Calculated properties

[HSE06] ordered Sc₃Al₀.₅Ga₀.₅Si₂ in C2/m, monoclinic, +1.6% biaxial strain in the (001) plane: computed band gap = 0.00 eV
[HSEsol] As2 Na1 Ta1 in I4̄2d, tetragonal: computed band gap = 1.19 eV
[r2SCAN] Bi1 Cl6 Mg1 Tl1 in P312, trigonal, -1.2% biaxial strain in the (11-20) plane (remark: without LO-TO splitting): highest zone-center phonon frequency = 271 cm-1
[r2SCAN+rVV10] Ni3Sn2Pb in R32: volume = 17.3 Å³/atom